r²SCAN run on Tl2WO4 (P-3m1) finished: total magnetic moment per atom = 0.00 μ_B/atom
phonons alone in r2SCAN, at 300 K run on Rh2As (Fm-3m) finished: r2SCAN electron mean free path at 300 K = 23.2 nm
r2SCAN+rVV10 run on Ti₃NbVO₁₁ (P2₁/m) finished: mass density = 4.15 g/cm³, energy relative to competing phases = 66 meV/atom, crystal binding energy relative to isolated atoms = 6.65 eV/atom
NEVPT2 run on brannerite-type ZnV₂O₆ (C2/m) finished: position of the ³T_2(³F) band of Ni²⁺ = 0.97 eV, Ni²⁺ ³T_1(F) absorption band energy = 1.68 eV, Ni²⁺ ³T_1(P) band position = 3.31 eV
r²SCAN run on Mn₂Cu₂In₃ (Pnma) (remark: the magnetic order is undecided) finished: max. atomic moment = 3.79 μB, saturation magnetic polarisation Js = 0.00 T, abs((N_↑ − N_↓)/(N_↑ + N_↓)) at EF = 0.00 %, magnetic energy difference ΔE = E_other − EFM (lowest-energy other order) = -35 meV per magnetic atom
r2SCAN+rVV10 run on KTcO₄(010) (Pbcn) finished: surface formation energy = 0.22 J m⁻²
r²SCAN run on Gd₂Mo₂O₇ (Fd-3m) finished: E_f = -2.85 eV/atom
r2SCAN+rVV10 run on InMoO2 (P21/m) finished: E_f = -1.53 eV/atom
r2SCAN+rVV10 run on GaS (C2/m) finished: total magnetic moment per atom = 0.00 μ_B/atom
a learned potential, on a structure that the potential relaxed and DFT didn't run on Pd₃Pt₃Sn₂ (P6₃/mmc) finished: mean atomic volume of the structure optimised with a machine-learned potential and not with DFT = 15.72 Å^3/atom, formation energy from a machine-learning potential on its own relaxed structure without DFT relaxation = -0.484 eV/atom, energy relative to competing phases from a machine-learning potential, on a geometry optimized with the potential but not with DFT = 33 meV/atom
r²SCAN run on Y₃CoSi₄ (P-62c) finished: E_f = -0.66 eV/atom
HSE06+D3 run on Be₂TeSe (Pna2₁) finished: total magnetic moment per atom = 0.00 μ_B/atom